Computed values

Q: What does ωB97M-V/SMD//B3LYP-D4 give for the second intermediate along the pathway by which HF breaks the Si–Ge bond of SiH(GeH3)(SiH3)-GeH3 (a cluster representing SiGe) in water (3 further explicit waters, etchant at 1 mol/L, associative path; at this point: with the bond broken and a new group on the center)?
A: The Si-Ge Wiberg bond order (bond to the leaving group) is 0.06, the intrinsic atomic orbital charge on the central Si is 0.72 e, the intrinsic atomic orbital charge on the leaving Ge is -0.25 e and the Si-F Wiberg bond order (new bond) is 0.55.

Task: estimate the harmonic transition-state theory on RPBE//rev-vdW-DF2 result for the reaction Ru(EtCp)(dmpd)* → Ru(EtCp)* + dmpd* on Ru(10-15) precovered with 11.8 H per nm² (1.69 nm² cell, dmpd: 2,4-dimethylpentadienyl) (remark: may be too fast, as any rise to the separated fragments isn't counted).
Answer: log10 of the reaction probability per collision from the gas (300 °C, if the layer doesn't block it) -11.0

Q: What does HSE06 hybrid DFT give for O incorporated on the C sublattice next to O incorporated on the C sublattice (O_C–O_C) in 4H-silicon carbide (most stable geometry for each charge state) (remark: not checked against measurements)?
A: The relaxation volume (charge -1, Fermi level at the valence band top) is 2.8 Å³, the relaxation volume (charge -1, Fermi level at the conduction band bottom) is 2.4 Å³, the slope of the formation energy with tensile biaxial strain in the (001) plane (charge -1, Fermi level at the valence band top) is -5 meV/%, the slope of the formation energy with tensile strain under uniaxial stress along [100] (charge -1, Fermi level at the valence band top, minimum over orientations) is -8 meV/% and the slope of the formation energy with tensile strain under uniaxial stress along [100] (charge -1, Fermi level at the valence band top, maximum over orientations) is 4 meV/%.

Q: What does LAK on r²SCAN geometries give for a Ga atom (bonded to 4 O; 3.52 Å from the defect) at an O vacancy holding two H (charge 0; as two H on metals; the missing O was bonded to 4 Zn; nearest metals Zn at 1.7 Å, Zn at 1.8 Å, Zn at 2.8 Å, Zn at 2.9 Å and Zn at 3.7 Å) in amorphous Ga-Zn oxide (Ga:Zn = 1:5) (remark: such values missed their lab check; a learned potential made the glass; the sign means little, as η is near 1)?
A: The quadrupole coupling C_Q of ⁷¹Ga is -12.6 MHz.